1. VSi$_{3}$C$_{4}$ (P3m1), B on the C site (B$_{C}$) (site 4 of 4), sublattice concentration 1/16: BLYP (remark: doubtful: it includes the strain energy of another functional's geometry) substitution energy E$_{sub}$ 1.58 eV
2. MoSTe (Cm), Sc on the Mo site (ScMo) (site 1 of 3), sublattice concentration 1/9: PBE+D3(BJ) substitution energy E$_{sub}$ -0.17 eV